## the gas-phase reaction [ZnClI]2 → 2 ZnClI
a collision-limit estimate on r2SCAN-D4//PBE0-D3(BJ) results
remark: not checked against measurements
log10 k_∞ (s⁻¹), upper bound, 200 °C: 6.9
log10 k_∞ (s⁻¹), upper bound, 300 °C: 8.7
log10 k_∞ (s⁻¹), upper bound, 400 °C: 10.0

## gas-phase reaction MoBr2 → MoBr + Br
a collision-limit estimate on ωB97M(2)//PBE0-D3(BJ) results
remark: not checked against measurements
log10 k_∞ (s⁻¹), upper bound, 200 °C: -20.5
log10 k_∞ (s⁻¹), upper bound, 300 °C: -14.2
log10 k_∞ (s⁻¹), upper bound, 400 °C: -9.8